DFT results

Crystal	Space group	System	Functional	Result	measured
ordered Zn0.5Hg0.5Te	P3m1, trigonal	-	r²SCAN	lattice constant a 4.467 Å; c lattice constant 14.80 Å; mass per unit volume 6.767 g/cm^3; average nearest-neighbor distance ⟨dNN⟩ 2.719 Å; smallest first-neighbour distance of mercury 2.806 Å; d_max from Hg to its first coordination shell 2.821 Å	-
Mg3AuAg2	P4/mmm	-	r²SCAN	lattice constant a 3.326 Å; c lattice constant 9.673 Å; mass per unit volume 7.535 g/cm^3; average nearest-neighbor distance ⟨dNN⟩ 2.841 Å	-
dialuminum tritelluride (Al2Te3)	Cc, monoclinic	-	r²SCAN	lattice constant a 7.321 Å; b-axis lattice constant 12.87 Å; c lattice constant 7.284 Å; mass per unit volume 4.459 g/cm^3; average nearest-neighbor distance ⟨dNN⟩ 2.599 Å; lattice parameter β (conventional cell) 108.5 °	Al2Te3 (hexagonal): density 4.5 g/cm³ (298 K)
ordered Sc0.25Al0.75N	Amm2, orthorhombic	+1% (010) biaxial strain	r²SCAN	lattice constant a 3.205 Å; b-axis lattice constant 6.348 Å; c lattice constant 9.103 Å; mass per unit volume 3.262 g/cm^3; average nearest-neighbor distance ⟨dNN⟩ 1.921 Å; smallest first-neighbour distance of scandium 2.034 Å	-